DFT results

[r²SCAN] KPrPdO3 (C2/m): rms displacement of K along the a axis at 298 K = 0.104 Å, root-mean-square displacement of potassium atoms along b at 298 K = 0.126 Å, rms displacement of K along c at 298 K = 0.106 Å, rms displacement of Pr along the a axis at 298 K = 0.063 Å, root-mean-square displacement of praseodymium atoms along b at 298 K = 0.070 Å, rms displacement of Pr along c at 298 K = 0.091 Å
[r²SCAN] Ge2ON2 (#36): rms displacement of Ge along the a axis at 298 K = 0.069 Å, root-mean-square displacement of germanium atoms along b at 298 K = 0.061 Å, rms displacement of Ge along c at 298 K = 0.059 Å, rms displacement of O along the a axis at 298 K = 0.070 Å, root-mean-square displacement of oxygen atoms along b at 298 K = 0.103 Å, rms displacement of O along c at 298 K = 0.109 Å